Q: What does WC give for cubic Al₄Sb₃P [P4̄3m]?
A: The cell volume per atom is 27.2 Å³/atom.